Calculated properties

vdW-DF-C09 gives a (100) slab of Ti2Mo2CN in I-4m2, tetragonal (t_film = 4.2 Å) (remark: doubtful: it includes the strain energy of another functional's geometry) a surface energy of 2.40 J/m2.
GGA-PBEsol predicts that a (11-20) slab of WMoN in R3m, rhombohedral (t_film = 5.7 Å) has a surface energy of 3.04 J/m2.
GGA-PBE predicts that a (100) slab of CdMnS2 in Pmn21, orthorhombic (t_film = 6.1 Å) has a surface energy of 0.40 J/m2.
DFT-LDA predicts that a (101) slab of tetrataenite (NiFe) (t_film = 12.3 Å) (remark: doubtful: it includes the strain energy of another functional's geometry) has a surface energy of 2.94 J/m2.
GGA-PBE predicts that the (111) surface of W in Pm-3n (4.0 Å film) (remark: doubtful: it includes the strain energy of another functional's geometry) has a surface energy of 3.54 J/m2. Measurements on W (Im-3m) find a mean surface energy of 2.9 J/m² (crystal-vapor).
SevenNet-0+D3(BJ) (machine-learned potential) predicts that the (100) surface of CsLiTeO4 in I-4 (9.1 Å film) has a surface energy of 0.39 J/m2.
GGA-PBEsol gives a (11-20) slab of GaScN2 in R3m, rhombohedral (t_film = 5.0 Å) a surface energy of 1.60 J/m2.
r²SCAN gives a (11-20) slab of CaGa2As2 in R-3m, rhombohedral (t_film = 8.1 Å) (remark: doubtful: it includes the strain energy of another functional's geometry) a surface energy of 0.80 J/m2.
Buckingham (force field) gives a (010) slab of brookite TiO2 (t_film = 4.6 Å) a surface energy of 2.11 J/m2. As measured, TiO2 (brookite, Pbca) has a mean surface energy of 1 J/m² (calorimetry).
GGA-PBEsol gives the (010) surface of Sr2Ge in Pnma (10.2 Å film) a surface energy of 0.65 J/m2.
GGA-PBE predicts that the (010) surface of TaWMo in Fmm2 (4.6 Å film) has a surface energy of 2.76 J/m2.
vdW-DF-C09 gives a (11-20) slab of hexagonal MoP (t_film = 8.0 Å) (remark: doubtful: it includes the strain energy of another functional's geometry) a surface energy of 3.00 J/m2.
r²SCAN gives the (110) surface of Heusler MnNi2Sn in Fm-3m (4.2 Å film) (remark: doubtful: it includes the strain energy of another functional's geometry) a surface energy of 1.30 J/m2.
DFT-LDA predicts that a (100) slab of Al2Cu in C2/m, monoclinic (t_film = 15.9 Å) (remark: doubtful: it includes the strain energy of another functional's geometry) has a surface energy of 1.33 J/m2.
GGA-PBE gives the (111) surface of vacancy-ordered double perovskite Rb2TiCl6 in Fm-3m (5.9 Å film) a surface energy of 0.06 J/m2.
SevenNet-l3i5 (machine-learned potential) predicts that a (0001) slab of EuCd2As2 in P-3m1, trigonal (t_film = 14.5 Å) has a surface energy of 0.38 J/m2.
GGA-PBEsol gives a (0001) slab of hexagonal GeO2 (t_film = 19.0 Å) a surface energy of 0.60 J/m2.
GGA-PBE gives a (110) slab of PbSn4Se5 in I4/mmm, tetragonal (t_film = 9.0 Å) (remark: doubtful: it includes the strain energy of another functional's geometry) a surface energy of 0.15 J/m2.
PET-OMat-S (machine-learned potential) predicts that a (110) slab of zinc-blende GaP in F-43m, cubic (t_film = 3.8 Å) has a surface energy of 0.58 J/m2. In experiments on it, the surface energy is 1.9 J/m² (zinc-blende, (110) face).
DFT-LDA gives a (100) slab of costibite CoSbS in Pmn21, orthorhombic (t_film = 9.1 Å) a surface energy of 1.39 J/m2.
RPBE gives a (100) slab of CdHgZnTe3 in Imm2, orthorhombic (t_film = 6.7 Å) (remark: doubtful: it includes the strain energy of another functional's geometry) a surface energy of 0.14 J/m2.
GGA-PBE gives the (110) surface of K in Im-3m (7.4 Å film) a surface energy of 0.10 J/m2. When K (bcc, Im-3m) is measured, the mean surface energy is 0.149 J/m².
SevenNet-l3i5 (machine-learned potential) gives a (0001) slab of α-Co in P63/mmc, hexagonal (t_film = 5.9 Å) a surface energy of 2.08 J/m2. In experiments on Co (β (HCP), P63/mmc), the mean surface energy is 2.1 J/m².
optB88-vdW gives a (11-20) slab of AuGaTe2 in P3m1, trigonal (t_film = 8.8 Å) (remark: doubtful: it includes the strain energy of another functional's geometry) a surface energy of 0.05 J/m2.
PET-OMat-S (machine-learned potential) gives the (001) surface of Ag2Cd in Immm (9.0 Å film) a surface energy of 0.82 J/m2.
r²SCAN predicts that the (0001) surface of alpha-Al2O3 in R-3c (8.8 Å film) (remark: doubtful: it includes the strain energy of another functional's geometry) has a surface energy of 1.80 J/m2. In the lab, Al2O3 (R-3c) shows a mean surface energy of 1 J/m² (from equilibrium with liquid nickel, sessile drop).
GGA-PBEsol gives a (001) slab of TeO2 in P43212, tetragonal (t_film = 5.6 Å) a surface energy of 0.98 J/m2.
GGA-PBEsol gives a (311) slab of cubic SrF2 (t_film = 5.3 Å) a surface energy of 1.09 J/m2. Experimentally, SrF2 (fluorite, Fm-3m) has a surface energy of 0.356 J/m² (controlled cleavage).
GGA-PBEsol predicts that the (001) surface of YSc2N3 in Immm (14.7 Å film) has a surface energy of 3.06 J/m2.
DFT-LDA gives a (11-20) slab of BaPtZnGa in R3m, rhombohedral (t_film = 6.6 Å) (remark: doubtful: it includes the strain energy of another functional's geometry) a surface energy of 1.11 J/m2.
rev-vdW-DF2 predicts that a (010) slab of ZrTiNbN3 in Imm2, orthorhombic (t_film = 6.6 Å) (remark: doubtful: it includes the strain energy of another functional's geometry) has a surface energy of 1.62 J/m2.
GGA-PBEsol gives a (11-20) slab of InAlPAs in R3m, rhombohedral (t_film = 4.1 Å) a surface energy of 0.58 J/m2.